{"formula": "Cr2NiPt9", "sg": "P4/mmm", "xc": "DFT (r2SCAN)", "mass per unit volume [g/cm^3]": 18.1}
{"formula": "MnFe4Si3", "sg": "Amm2", "xc": "DFT (r2SCAN)", "mass per unit volume [g/cm^3]": 6.49}
{"formula": "BaYAuTeSe2", "sg": "Cmcm", "xc": "r2SCAN+rVV10", "remark": "elastically unstable", "mass per unit volume [g/cm^3]": 6.80}
{"formula": "Fe3Pt2", "sg": "P4/mmm", "xc": "DFT (r2SCAN)", "mass per unit volume [g/cm^3]": 13.7}